Calculated properties

Task: estimate the r2SCAN meta-GGA result for monoclinic Ag7AuCuSn2 (Cm).
Answer: theoretical density 10.61 g cm⁻³, average nearest-neighbor distance ⟨dNN⟩ 2.871 angstrom, unit cell dimension a 14.88 angstrom, lattice constant b 4.157 angstrom, unit cell dimension c 6.634 angstrom and cell angle beta (conventional cell) 107.0 °

Task: estimate the r2SCAN meta-GGA result for cubic Pt12SnPb3 (Im-3m).
Answer: theoretical density 18.81 g cm⁻³, average nearest-neighbor distance ⟨dNN⟩ 2.861 angstrom, unit cell dimension a 8.163 angstrom, avg. distance from Sn to its 12 NNs 2.855 angstrom and avg. distance from Pb to its 12 NNs 2.897 angstrom

Q: What does r2SCAN meta-GGA give for ZrAgInSn (Pmmm)?
A: The theoretical density is 8.565 g cm⁻³, the average nearest-neighbor distance ⟨dNN⟩ is 3.035 angstrom, the avg. distance from In to its 12 NNs is 3.099 angstrom and the avg. distance from Sn to its 12 NNs is 3.099 angstrom.

Q: What does HSE06 hybrid DFT give for trigonal Al2SiGeO6 (P31m)?
A: The theoretical density is 3.720 g cm⁻³, the average nearest-neighbor distance ⟨dNN⟩ is 1.748 angstrom, the unit cell dimension a is 4.764 angstrom, the unit cell dimension c is 5.692 angstrom, the avg. distance from Ge to its 3 NNs is 1.795 angstrom and the avg. distance from Si to its 3 NNs is 1.643 angstrom.

Task: estimate the r2SCAN meta-GGA result for monoclinic RbIBr2 (C2/m).
Answer: theoretical density 4.044 g cm⁻³, average nearest-neighbor distance ⟨dNN⟩ 2.970 angstrom and avg. distance from Rb to its 8 NNs 3.740 angstrom
When RbIBr2 (phase not stated) is measured, the density is 3.84 g/cm³.

Task: estimate the HSE06 hybrid DFT result for monoclinic La3BiIn4O12 (Pm).
Answer: theoretical density 7.597 g cm⁻³, average nearest-neighbor distance ⟨dNN⟩ 2.198 angstrom, unit cell dimension a 5.682 angstrom, lattice constant b 8.228 angstrom, unit cell dimension c 5.971 angstrom and cell angle beta (conventional cell) 90.74 °

Q: What does HSE06 hybrid DFT give for rhombohedral CsRb2Ag3P2 (R-3m)?
A: The theoretical density is 4.748 g cm⁻³, the average nearest-neighbor distance ⟨dNN⟩ is 2.890 angstrom, the unit cell dimension a is 6.250 angstrom, the unit cell dimension c is 21.38 angstrom and the avg. distance from P to its 3 NNs is 2.453 angstrom.

Task: estimate the r2SCAN meta-GGA result for orthorhombic SnPbSi6C4Ge4 (Amm2).
Answer: theoretical density 5.155 g cm⁻³, average nearest-neighbor distance ⟨dNN⟩ 2.088 angstrom, unit cell dimension c 10.70 angstrom, avg. distance from Sn to its 4 NNs 2.579 angstrom and avg. distance from Pb to its 4 NNs 2.661 angstrom

Task: estimate the DFT (PBEsol) result for monoclinic Eu2Ca4Sn5Pb3 (C2).
Answer: theoretical density 6.506 g cm⁻³, average nearest-neighbor distance ⟨dNN⟩ 3.052 angstrom, unit cell dimension a 6.397 angstrom, lattice constant b 20.93 angstrom, unit cell dimension c 6.411 angstrom and cell angle beta (conventional cell) 93.04 °

Task: estimate the r2SCAN meta-GGA result for tetragonal V2PdAuNi8 (P-4m2).
Answer: theoretical density 10.29 g cm⁻³, average nearest-neighbor distance ⟨dNN⟩ 2.433 angstrom, avg. distance from Pd to its 16 NNs 2.738 angstrom and avg. distance from Au to its 16 NNs 2.763 angstrom

Task: estimate the DFT (PBEsol) result for orthorhombic U2CoPtSn (Pmc21).
Answer: theoretical density 14.72 g cm⁻³, average nearest-neighbor distance ⟨dNN⟩ 2.683 angstrom, unit cell dimension a 3.341 angstrom, lattice constant b 7.456 angstrom, unit cell dimension c 7.684 angstrom and avg. distance from Co to its 9 NNs 2.790 angstrom

Task: estimate the r2SCAN meta-GGA result for rhombohedral Ba8Ir4CuAu3 (R3m).
Answer: theoretical density 6.880 g cm⁻³, average nearest-neighbor distance ⟨dNN⟩ 2.917 angstrom, unit cell dimension a 9.106 angstrom, unit cell dimension c 25.43 angstrom, avg. distance from Cu to its 3 NNs 2.482 angstrom and avg. distance from Au to its 3 NNs 2.681 angstrom

Q: What does HSE06 hybrid DFT give for orthorhombic CsRbNa2SeS (Imm2)?
A: The theoretical density is 3.349 g cm⁻³, the average nearest-neighbor distance ⟨dNN⟩ is 3.100 angstrom, the unit cell dimension a is 6.860 angstrom, the lattice constant b is 6.876 angstrom, the unit cell dimension c is 15.78 angstrom and the avg. distance from S to its 4 NNs is 2.843 angstrom.

Q: What does r2SCAN meta-GGA give for Ag2Ge4As3P3 (P1)?
A: The theoretical density is 5.117 g cm⁻³, the average nearest-neighbor distance ⟨dNN⟩ is 2.392 angstrom, the unit cell dimension a is 6.813 angstrom, the lattice constant b is 6.868 angstrom, the unit cell dimension c is 6.916 angstrom and the avg. distance from P to its 4 NNs is 2.405 angstrom.

Task: estimate the rev-vdW-DF2 result for triclinic Sb3Se2S (P1).
Answer: theoretical density 5.460 g cm⁻³, average nearest-neighbor distance ⟨dNN⟩ 2.638 angstrom, unit cell dimension a 5.678 angstrom, lattice constant b 7.577 angstrom, unit cell dimension c 8.830 angstrom and avg. distance from Se to its 2 NNs 2.719 angstrom

Q: What does r2SCAN meta-GGA give for Ca2Sn2Se3S (I4/mmm)?
A: The theoretical density is 4.655 g cm⁻³, the average nearest-neighbor distance ⟨dNN⟩ is 2.942 angstrom, the unit cell dimension a is 5.937 angstrom, the unit cell dimension c is 11.87 angstrom, the avg. distance from S to its 6 NNs is 2.945 angstrom and the avg. distance from Se to its 6 NNs is 2.976 angstrom.

Q: What does r2SCAN meta-GGA give for Be2Cu4SiGeSe8 (Imm2)?
A: The theoretical density is 5.188 g cm⁻³, the average nearest-neighbor distance ⟨dNN⟩ is 2.308 angstrom, the unit cell dimension a is 7.581 angstrom, the lattice constant b is 7.614 angstrom, the unit cell dimension c is 11.14 angstrom and the avg. distance from Si to its 4 NNs is 2.338 angstrom.

Task: estimate the r2SCAN meta-GGA result for tetragonal Sc2InSi2 (P4/mbm).
Answer: theoretical density 4.627 g cm⁻³, average nearest-neighbor distance ⟨dNN⟩ 2.598 angstrom, unit cell dimension a 6.891 angstrom, unit cell dimension c 3.943 angstrom and avg. distance from In to its 4 NNs 2.750 angstrom

Q: What does DFT (PBEsol) give for orthorhombic Cr2Co3Ni3 (Fmmm) (remark: doubtful)?
A: The theoretical density is 9.043 g cm⁻³, the average nearest-neighbor distance ⟨dNN⟩ is 2.445 angstrom, the unit cell dimension a is 6.880 angstrom, the lattice constant b is 6.950 angstrom, the unit cell dimension c is 7.018 angstrom and the avg. distance from Ni to its 12 NNs is 2.457 angstrom.

Task: estimate the HSE06 hybrid DFT result for trigonal Sr2NiF6 (P-3m1).
Answer: theoretical density 5.005 g cm⁻³, average nearest-neighbor distance ⟨dNN⟩ 2.125 angstrom, unit cell dimension a 5.650 angstrom, unit cell dimension c 4.175 angstrom and avg. distance from Sr to its 12 NNs 2.709 angstrom

Q: What does DFT (PBEsol) give for triclinic Pd2Au4In5Sn3 (P1)?
A: The theoretical density is 10.44 g cm⁻³, the average nearest-neighbor distance ⟨dNN⟩ is 2.724 angstrom, the unit cell dimension a is 7.000 angstrom, the lattice constant b is 7.078 angstrom, the unit cell dimension c is 7.721 angstrom and the avg. distance from Sn to its 5 NNs is 2.793 angstrom.

Task: estimate the DFT (PBEsol) result for rhombohedral KLi2Au3P2 (R-3m).
Answer: theoretical density 7.132 g cm⁻³, average nearest-neighbor distance ⟨dNN⟩ 2.576 angstrom, unit cell dimension a 5.669 angstrom, unit cell dimension c 17.72 angstrom and avg. distance from Li to its 14 NNs 3.256 angstrom

Q: What does HSE06 hybrid DFT give for monoclinic Ga2Al3Sb4P (Cm)?
A: The theoretical density is 4.506 g cm⁻³, the average nearest-neighbor distance ⟨dNN⟩ is 2.548 angstrom, the unit cell dimension a is 14.09 angstrom, the lattice constant b is 4.262 angstrom, the unit cell dimension c is 10.42 angstrom and the cell angle beta (conventional cell) is 119.6 °.

Q: What does r2SCAN meta-GGA give for monoclinic La12Ag2AuZn6Al3 (C2/m)?
A: The theoretical density is 6.517 g cm⁻³, the average nearest-neighbor distance ⟨dNN⟩ is 3.218 angstrom, the unit cell dimension a is 9.248 angstrom, the lattice constant b is 16.09 angstrom, the unit cell dimension c is 9.250 angstrom and the cell angle beta (conventional cell) is 109.1 °.